DFT results

Formula, Symmetry, Functional, Remark, Heat of formation [eV per atom]
Cd1 Pt1 Sn1, F-43m, DFT-LDA, -, -0.4
S4 Se2 Zr3, C2/m, SG4, doubtful: it includes the strain energy of another functional's geometry, -1.5
Al1 Cs1 F4, P4/mmm, HSE06 hybrid DFT, -, -3.5
Ca1 Sn2, P-3m1, optPBE-vdW, -, -0.5
As2 Sn2 Te5, P-3m1, SCAN, doubtful: it includes the strain energy of another functional's geometry, -0.1
NbMoRuC, P-6m2, HSE06 hybrid DFT, -, -0.2
CoIr3Sb4Se4, R3, r2SCAN+rVV10, -, -0.5
HfPdSi, Pnma, DFT-LDA, doubtful: it includes the strain energy of another functional's geometry, -1.0